Computed values

formula & symmetry & system & functional & remark & result & lab value \\
\hline
gaseous GeMeCl & - & name: chloro(methyl)germanium & binary-encounter-Bethe (BEB) theory on G0W0 levels//ωB97X-D3(BJ) & not checked against measurements & total electron-impact ionization cross section at 70 eV 10.7 Å²; total electron-impact ionization cross section at 100 eV 9.99 Å²; total electron-impact ionization cross section at 200 eV 7.50 Å²; total electron-impact ionization cross section at 500 eV 4.21 Å²; total electron-impact ionization cross section at 1000 eV 2.50 Å² & - \\
m-HfO2 & - & sulfur–magnesium complex (SO–MgHf), energetically preferred configuration in each charge state & hybrid DFT (HSE06) & its two charges lie on unlike sites or axes; not checked against measurements & transition level above valence band (0/-2) 2.62 eV; pressure coefficient of the transition level's height above the valence band (0/-2) -1 meV/GPa; pressure coefficient of the transition level's depth below the conduction band (0/-2) 2 meV/GPa & - \\
a-In–Ga–Zn–O with cation ratio In:Ga:Zn = 5:1:3 & - & In atom (bonded to 5 O and 1 H; to 6 O without the defect; 2.24 Å from the defect) at an O vacancy holding one H (charge +1; as H on metal; the missing O was bonded to 3 In and 1 Zn; nearest metals Zn at 1.9 Å, In at 2.1 Å, In at 2.2 Å, In at 2.8 Å and Zn at 3.0 Å) & DFT (r2SCAN) & not checked against measurements; a learned potential made the glass; without the cell's charged background, about 0.2 eV higher per unit of positive charge; with the core hole its sign may differ & initial-state In 1s binding-energy shift (relative to its element's mean in the defect-free film) -0.10 eV; initial-state In 1s binding-energy shift (relative to the same atom without the defect) 0.31 eV & - \\
a-InGaZnO4 (cooling rate 270 K/ps) & - & O atom (neighbours Ga at 1.91 Å (which has 4 O), In at 2.17 Å (6 O), In at 2.20 Å (5 O), In at 2.27 Å (6 O)), defect-free, melt-quenched sample 6, broadened by 1 eV, energy scale aligned to the experimental peak of ZnO & r2SCAN with half a core hole & not checked against measurements; a learned potential made the glass & peak cross-section of the O K-edge absorption (1st of 3 peaks) 1.55 Mb; peak cross-section of the O K-edge absorption (2nd of 3 peaks) 0.91 Mb; peak cross-section of the O K-edge absorption (3rd of 3 peaks) 0.94 Mb & - \\
Hf & P63/mmc & dissolved Ni & PBEsol on r2SCAN geometries & the same calculation in r2SCAN missed its lab check on differences between solutes & equilibrium activation energy of diffusion by vacancies, from its most stable site 2.97 eV & - \\
zinc-blende GaP & F-43m & Mn on Ga's site, charge 0, spin 2, about C3v symmetry, nucleus: P with 3 Ga at 2.35 to 2.37 Å and 1 Mn at 2.42 Å, 2.42 Å from the atom with the most spin & DD-PBE0 on HSE06 geometries & - & net spin on the atom (in its Voronoi cell) -0.129 electrons & - \\
free-standing brookite TiO2(111) slab with 4 cation layers & - & HF adsorbed on both surfaces at 4 per 74 Å² each, indexed to lattice parameters 9.2, 5.4 and 5.1 Å & one-shot HSE06 on r2SCAN+rVV10 orbitals and geometries & not checked against measurements & surface energy (mean of both faces, relative to the crystal and free HF at 0 K) -0.36 J/m²; energy change from the bare film (per HF taken up, negative if favorable) -1.421 eV & - \\
clean Al(111) single-crystal surface & - & ordered monolayer of the thiol C12H10S (R-SH → RS* + ½ H2, R = biphenyl-4-yl), surface density 4.15 molecules per nm², 2 in each cell & rev-vdW-DF2 & not checked against measurements; a thicker slab binds a little more weakly & reaction energy per molecule (from the uncoated surface and the gas, negative if favourable) -1.77 eV; reaction energy per area (from the uncoated surface and the gas, negative if favourable) -7.3 eV/nm² & - \\
a-In–Ga–Zn–O with cation ratio In:Ga:Zn = 1:3:2 & - & H atom (neighbours Ga at 1.88 Å (which has 5 O), In at 1.89 Å (5 O), Zn at 1.96 Å (4 O); nearest O at 2.33 and 2.44 Å) at interstitial H (charge -1; as H on metal; nearest metals In at 1.9 Å, Ga at 1.9 Å, Zn at 2.0 Å, Ga at 3.1 Å and Ga at 3.3 Å) & HSE06 on r2SCAN geometries & such values missed their lab check, which had only other elements; a learned potential made the glass; usually not the lowest form at this charge & quadrupole coupling C_Q of ²H -0.041 MHz; field-gradient asymmetry η 0.65 & - \\
gas-phase protolysis TiCpCl2F + HF → TiCpClF2 + HCl & - & - & CCSD(T)//ωB97X-D3(BJ) & the same calculation in ωB97M-V missed its lab check on activation energies; its basis overbinds saddles with such heavy atoms, so the barrier is probably too low & activation enthalpy at 298 K (from separated reactants, singlet path) 31.9 kJ/mol & - \\
unpassivated Pt(111) surface & - & reaction NMe2* → NMe* + CH3* (ligand's decomposition on a metal; following HNMe2 → NMe2* + H), A = 1.07 nm² per surface cell & transition-state theory on RPBE//r2SCAN+rVV10 & not checked against measurements; its electronic state is in doubt & log10 of the rate constant of crossing the barrier in s⁻¹ (from the start of the path, 100 °C) -9.4; log10 of the rate constant of crossing the barrier in s⁻¹ (from the start of the path, 200 °C) -4.6; log10 of the rate constant of crossing the barrier in s⁻¹ (from the start of the path, 300 °C) -1.4; log10 of the rate constant of crossing the barrier in s⁻¹ (from the start of the path, 400 °C) 0.8 & - \\
SiH2Cl2* dissociation to SiH2Cl* + Cl* on the (100) face of Ni-terminated δ-Ni2Si, axes chosen so that b < a < c, carrying 13.4 Si per nm² & - & in-plane cell area 1.05 nm² & harmonic transition-state theory on RPBE//rev-vdW-DF2 & the surface itself rearranges & log10 of the backward rate constant in s⁻¹ (300 °C, per site at unit coverages) -2.8; log10 of the reaction probability per collision from the gas (300 °C) -10.0 & - \\
interstitial nitrogen just below the Ni/Si-terminated (010) surface of NiSi & - & b < a < c setting, least strongly bound N of an adlayer of 10.4 nm⁻² (6/cell), others kept on the surface, lowest-energy site at 2.15 to 4.3 Å depth & RPBE on rescaled rev-vdW-DF2 geometries & the same calculation in rev-vdW-DF2 missed its lab check on pure metals & energy relative to N on the surface 1.65 eV & - \\
isolated neutral Tc–Re atom pair & - & lowest potential curve found, separated-atom asymptote set to zero & scalar-relativistic Hartree-Fock & not checked against measurements; lacks spin-orbit coupling, which matters here & interaction energy (1.8 Å apart) 6.851 eV; interaction energy (2 Å apart) 4.063 eV & - \\
reaction of the HF2⁻ anion with Si(OH)3–Ge(GeH3)3 (model compound for SiGe) that cleaves the Si–Ge linkage in water & - & 3 additional explicit water molecules, 1 M etchant, associative mechanism & LC-ωPBE-D3(BJ)/SMD//B3LYP-D4 & this method missed its lab check; the change with temperature is unreliable; ωB97M-V's barriers for Ge and SiGe are far above those from measured etch rates & log10 of the Eyring rate per bond in s⁻¹ (80 °C, 1 mol/L of etchant) 2.6 & - \\
Si0.5Ge0.5(100), with OH on each dimer's Si and H on its Ge, on alternate sides of the row & - & Hf atom (bonded to 4 Cl, and to O of the surface) of intact adsorbed HfCl4, coverage 0.82 per nm² & HSE06 ΔSCF on r2SCAN+rVV10 geometries & not checked against measurements; one random arrangement of the alloy; less sure, as electrons probably drifted into a level that the hole pulls down; less sure for a transition metal in a compound & core-level Hf 4f7/2 binding-energy shift (relative to Hf bonded to 4 Cl in gaseous HfCl4) -1.99 eV & - \\
Co(CH2CHCH2)(CO)3 adsorbed on the N(CH3)2-precovered (2.6 nm⁻²), Co/Si-terminated CoSi(100) surface & - & in-plane cell area 1.56 nm² & rev-vdW-DF2 & this method missed its lab check on clean surfaces; an adsorbed state may be short-lived & adsorption energy (negative if bound) -1.56 eV; change in adsorption energy from the clean surface (positive if weaker) 0.45 eV & - \\
reaction Ru(C6H6)(chd)* → Ru(cyclo[CCHCHCHCHCH])(chd)* + H* on Ru(10-15) precovered with 11.8 H per nm² & - & 1.69 nm² cell, chd: 1,3-cyclohexadiene & harmonic transition-state theory on rev-vdW-DF2 & this method missed its lab check on clean surfaces' barriers; may be too fast, as any rise to the separated fragments isn't counted & log10 of the reaction probability per collision from the gas (300 °C, if the layer doesn't block it) 0.0 & - \\
4H-SiC(0001), with one OH on each top Si atom & - & ordered monolayer of the aminosilane C11H19NSi (O-H* + R-SiMe2(NMe2) → O-SiMe2R* + HNMe2, R = benzyl) & r2SCAN+rVV10 on rev-vdW-DF2 geometries & this kind of calculation missed its lab check; on the hexagonally stacked one of this polytype's two terraces & packing density with the lowest energy per molecule (out of 2.04, 2.44 and 3.05) 2.04 molecules/nm² & - \\
polar Pca2_1 ZrO2(001) slab between two CoAl(110) electrodes held at the same potential & - & 8 cation planes thick, CsCl-type CoAl strained to fit the film, abrupt single-domain model, polarization counted from cubic fluorite, polarized from bottom to top, with one O moved from the film's outermost layer into the electrode at the top interface, one per 80 Å², neutral cell, planes counted from the interface that the polarization points away from & r2SCAN+rVV10 & not checked against measurements; the electrode is strained by up to 6.5% & defect-induced band shift relative to the Fermi level in cation plane 7 -0.30 eV; defect-induced band shift relative to the Fermi level in cation plane 8 -0.08 eV & - \\
OH-terminated α-cristobalite SiO2(101) with 4.9 OH nm⁻² as single silanols & - & reaction O-AlMeCl* + H → O-AlCl* + CH4 (ligand's removal by a hydrogen atom; following O-H* + AlMe2Cl → O-AlMeCl* + CH4; the grafted Al is bonded to one O and one OH of the surface), in-plane supercell area of 1.63 nm² & r2SCAN+rVV10 & - & zero-point correction to the activation barrier (from the adsorbed state) 0.07 eV; zero-point correction to the transition-state energy (relative to the separated reactants) 0.09 eV; zero-point correction to the adsorption energy before reaction 0.02 eV; zero-point correction to the reaction energy (from the separated reactants to the separated products) 0.24 eV & - \\
cubic RhSi & P2_13 & B20-structured & DFT (PBEsol) & - & lattice constant a 4.674 Å & a = 4.673 Å (B20) \\
diamond(100)-(2×1), with one H on each dimer atom & - & etch step H2O2(g) → H2O (near the surface, with no covalent bond to it) + O (on a further C and a further H), with the surface's C-H parted (the first reaction of H2O2 near the C-C dimer bond of (*C)2(*CH)CH), 1.01 nm² cell & transition-state theory on HSE06-D3(BJ)//r2SCAN+rVV10 & r2SCAN+rVV10 missed its lab check on barriers; another bond may react more easily & log10 of the rate of crossing the barrier in s⁻¹ (from the gas at 1 Torr, per free site, 25 °C) -21.5; log10 of the rate of crossing the barrier in s⁻¹ (from the gas at 1 Torr, per free site, 250 °C) -10.8; log10 of the rate of crossing the barrier in s⁻¹ (from the gas at 1 Torr, per free site, 600 °C) -4.8; log10 of the rate constant of crossing the barrier in s⁻¹ (from the adsorbed state, 25 °C) -14.2 & - \\
polar Pca2_1 Hf0.5Zr0.5O2(001) slab between the O faces of two RuO2(100) electrodes shorted together & - & 8 cation planes thick, ordered alloy, rutile RuO2 strained to fit the film, abrupt single-domain model, polarization counted from cubic fluorite, with 1/2 O removed and 1/2 N added for each outermost cation at its top interface, at the bottom electrode & PBEsol on r2SCAN+rVV10 geometries & the same calculation in r2SCAN+rVV10 missed its lab check; an electrode reconstructed; sensitive to spin; includes any change in the interface's bonding & change in the electron barrier on polarization switching (pointing away from the electrode minus toward it) 1.70 eV & - \\
clean β-Mo2N (001) surface & - & ordered monolayer of the carboxylic acid C9H18O2 (R-COOH → RCOO* + ½ H2, R = octyl), surface density 5.54 molecules per nm², 1 in each cell & optB88-vdW on rev-vdW-DF2 geometries & not checked against measurements; r2SCAN+rVV10's magnetism here may be an artefact; noisy by about 0.05 eV & work function of the uncoated surface 4.15 eV & - \\
α-Al2O3(0001) (hydroxylated, bridging OH: 15.3 nm⁻²) & - & band of the O-H stretch of weakly hydrogen-bonded OH bonded to two Al (the 3rd highest in wavenumber of 3 such; one mode per cell) at the reacting site after the step Ru(dmbd)(CO)3 → Ru(dmbd)(CO)2* + CO (dmbd = 2,3-dimethylbutadiene), in-plane cell area of 1.4 nm² & rev-vdW-DF2 & the product may have lower forms & mean length of the stretching bonds 0.975 Å & - \\
a-Ga2O3 & - & O atom (bonded to 3 Ga; 3.92 Å from the defect) at interstitial H (charge -1; as H on metal; nearest metals Ga at 1.6 Å, Ga at 2.0 Å, Ga at 3.1 Å, Ga at 3.6 Å and Ga at 3.6 Å) & LAK on r2SCAN geometries & such values missed their lab check; a learned potential made the glass; usually not the lowest form at this charge & quadrupole coupling C_Q of ¹⁷O 3.57 MHz & - \\
a-In–Ga–Zn–O with cation ratio In:Ga:Zn = 3:2:1 & - & Zn atom (bonded to 4 O; to 5 O without the defect; 2.45 Å from the defect) at an O vacancy holding one H (charge +1; as H on metal; the missing O was bonded to 1 Ga and 3 Zn; nearest metals Ga at 1.8 Å, Zn at 2.1 Å, Zn at 2.4 Å, Zn at 2.5 Å and In at 3.2 Å) & HSE06 on r2SCAN geometries & such values missed their lab check; a learned potential made the glass & quadrupole coupling C_Q of ⁶⁷Zn 26.9 MHz & - \\
Br-covered Si(111) at 7.8 Br atoms/nm², starting from the clean (2×2) reconstruction with adatoms and rest atoms & - & reaction HBr(g) → Br(surface) + 1/2 H2(g), surface area of 1.53 nm² per cell & r2SCAN+rVV10 & this method missed its lab check on metals; a rebuilt layer, which a real surface needn't reach & mean reaction energy (from zero up to this coverage) -1.82 eV & - \\
monoclinic ZrO2 & - & yttrium dopant on a zirconium site (YZr), charge 0, spin 1/2, about C1 symmetry, nucleus: Y with 7 O at 2.17 to 2.37 Å, part of the defect, 2.37 Å from the atom with the most spin & PBEsol on HSE06 geometries & a lower, rearranged state exists & net spin on the atom (in its Voronoi cell) -0.005 electrons & - \\
amorphous In-Ga-Zn oxide (In:Ga:Zn = 10:1:1) & - & In atom (bonded to 4 O; to 5 O without the defect; 2.50 Å from the defect) at an O vacancy (charge +2; the missing O was bonded to 3 In; nearest metals In at 1.8 Å, In at 2.4 Å, In at 2.5 Å, In at 3.2 Å and In at 3.3 Å) & HSE06 on r2SCAN geometries & such values missed their lab check, which had only other elements; a learned potential made the glass & quadrupole coupling C_Q of ¹¹⁵In -335 MHz & - \\
hexagonal BeO & P6_3mc & wurtzite phase, under uniaxial tensile stress in the [10-10] direction & RPBE & - & true tensile stress (at 13.8% tensile strain) 30.7 GPa; true tensile stress (at 15% tensile strain) -9.03 GPa & - \\